First-principles data

| compound | symmetry | functional | remark | average electron effective mass [m0] |
|---|---|---|---|---|
| Cd2SnZn2Te5 | Imm2 | r2SCAN meta-GGA | - | 0.26 |
| ordered PbCdS<sub>1.5</sub>Te<sub>0.5</sub> | Cm, monoclinic | DFT-LDA | doubtful: it relaxed to a cell whose proportions differ from the given one's by over 8% | 0.24 |
| BeMg3SeS3 | Cm | r2SCAN meta-GGA | - | 0.31 |
| Br6 Ga2 Pb1 | R3, rhombohedral | rVV10 | - | 0.43 |
| ZnTiO3 | Cmc21 | PBEsol+U | doubtful | 2.22 |
| ordered Mg<sub>0.5</sub>Zn<sub>0.5</sub>S<sub>0.25</sub>Te<sub>0.75</sub> | Pmm2, orthorhombic | DFT-LDA | - | 0.14 |
| Ba1 O3 Sr2 | Immm, orthorhombic | DFT (PBEsol) | - | 0.59 |
| ordered Sc<sub>0.5</sub>In<sub>0.5</sub>N | Pmma, orthorhombic | vdW-DF-cx | - | 0.24 |
| ordered IrBiTe<sub>0.25</sub>Se<sub>0.75</sub> | R3, rhombohedral | r2SCAN meta-GGA | - | 0.48 |
| Pb4CdTe2Se3 | Cm | BEEF-vdW | - | 0.25 |
| Ge1 Hg1 Na2 S1 Se3 | Cm, monoclinic | r2SCAN meta-GGA | - | 0.17 |
| ordered BeCd<sub>0.25</sub>Zn<sub>0.75</sub>Te<sub>2</sub> | P3m1, trigonal | DFT (PBEsol) | - | 0.34 |
| ordered Cd<sub>0.5</sub>Mg<sub>0.5</sub>S<sub>0.25</sub>Te<sub>0.75</sub> | P3m1, trigonal | DFT (PBEsol) | - | 0.14 |
| Cd2 O3 Sr1 | Immm, orthorhombic | r²SCAN+D4 | - | 0.24 |
| ordered In<sub>0.5</sub>Al<sub>0.5</sub>As<sub>0.25</sub>Sb<sub>0.75</sub> | P3m1, trigonal | TASK | - | 0.08 |
| Au2 Cl1 H1 Rb4 | P2/m, monoclinic | DFT (PBEsol) | - | 0.52 |
| TiHfS3Se | P3m1 | MGGAC | - | 0.84 |
| TiGe2O6 | P-31m | r2SCAN meta-GGA | - | 1.35 |
| K1 Na2 P1 | Fm-3m, cubic | HSE06 hybrid DFT | - | 0.15 |
| Be2 N3 P1 | Cmc2<sub>1</sub>, orthorhombic | GLLB-SC | - | 0.58 |
| ZnCrO<sub>4</sub> (zinc chromate) | P2/c, monoclinic | EV93 | - | 1.10 |
| Al1 K1 S2 | C2/c, monoclinic | DFT (PBEsol) | - | 0.33 |
| SrCaPbSnO6 | Pc | r2SCAN meta-GGA | - | 0.48 |
| Al4 As3 B1 N1 P1 | Cm, monoclinic | HSE06 hybrid DFT | - | 0.47 |